Calculated properties

When In₄TeSe₂S (P3m1, No. 156) (P3m1-ordered, unlike-pair fraction 12%) is calculated with PET-OMat-S+D3(BJ) (machine-learned potential), the energy relative to the P3m1 order with 0% unlike pairs is -0.507 meV/atom.
We ran PBE+D3(BJ) on Ga₄TeSe₂S (P3m1, No. 156) (P3m1-ordered, unlike-pair fraction 12%) and found that its energy relative to the P3m1 order with 0% unlike pairs is 0.439 meV/atom.
We ran DFT-PBEsol on TiSnSe4 (Pmn21) (remark: doubtful: it includes the strain energy of another functional's geometry) and found that its energy relative to the P3m1 order with 0% unlike pairs is 15.82 meV/atom.
We ran DFT (LDA) on W2SSe2Te (P3m1) (P3m1 order with 5% unlike pairs) (remark: doubtful: it includes the strain energy of another functional's geometry) and found that its energy relative to the P3m1 order with 0% unlike pairs is 0.749 meV/atom.